We ran PET-OMAD-S (machine-learned potential) on monoclinic N3Ta2Ti (Cm) (remark: without LO-TO splitting) and found that its highest-frequency Γ mode without LO–TO splitting is 615 cm-1.
We ran PBEsol on cubic MnPbRhTi (F-43m) (remark: without LO-TO splitting) and found that its highest-frequency Γ mode without LO–TO splitting is 221 cm-1.
When hexagonal C2VZr (P63/mmc) is calculated with PBEsol (remark: without LO-TO splitting), the highest-frequency Γ mode without LO–TO splitting is 632 cm-1.
When FrRb2TaO4 (I-42m) (+1% biaxial strain in the (001) plane) is calculated with r²SCAN (remark: without LO-TO splitting), the highest-frequency Γ mode without LO–TO splitting is 829 cm-1.